First-principles data

r2SCAN predicts that Y2Ag2GeSi [P-6m2] has a Ge 4p orbital occupancy per atom of 3.5, an occupied Ge 4p band center relative to the Fermi level of -2.63 eV, a Si 3p orbital occupancy per atom of 3.4 and an occupied Si 3p band center relative to the Fermi level of -2.62 eV.
r2SCAN+rVV10 predicts that Ca(OH)Cl·4H2O [P-1] has a minimum O–H interatomic distance of 0.97 Å, a minimum H–Cl interatomic distance of 2.13 Å and a minimum Ca–O interatomic distance of 2.37 Å.
r2SCAN gives AgInZrS4 [Imma] an effective mass of holes in the a direction of 0.60 m_e, a m_h* along c of 1.2 m_e and a hole eff. mass (b direction) of 1.4 m_e.
r2SCAN gives MnPd6Sb [P4/mmm] a ρλ along the worst axis of 19.3 ×10⁻¹⁶ Ω m².
r2SCAN gives (NH4)2Ge7O15 [C2/c] a N 2p orbital occupancy per atom of 4.2, a DOS-weighted average of E − E_VBM over occupied N 2p states of -6.93 eV, a H 1s orbital occupancy per atom of 0.5, a DOS-weighted average of E − E_VBM over occupied H 1s states of -6.98 eV, a Ge 4s orbital occupancy per atom of 0.5 and a DOS-weighted average of E − E_VBM over occupied Ge 4s states of -7.55 eV.
r2SCAN predicts that Pd2RhSe2 [Ibam] has a ħω_p (intraband, unscreened) of 3.34 eV, a lowest bare plasma energy over all polarisations of 3.24 eV, an energy of the lowest-lying plasmon of 19.10 eV, a solar absorptivity of the opaque material of 42 %, a visible light transmission (VLT) through a 10 nm film of 21 % and a width of the hyperbolic region of 0.00 eV.
r2SCAN gives ZrCuP [P4/nmm] a Zr 4d orbital occupancy per atom of 3.3, an occupied Zr 4d band center relative to the Fermi level of -3.05 eV, a Cu 3d orbital occupancy per atom of 9.6, an occupied Cu 3d band center relative to the Fermi level of -4.33 eV, a P 3p orbital occupancy per atom of 3.9 and an occupied P 3p band center relative to the Fermi level of -5.17 eV.
r2SCAN gives MnMo2S4 [C2/m] an average Mn Bader charge of 1.26 e, an average Mo Bader charge of 1.25 e and an average S Bader charge of -0.94 e.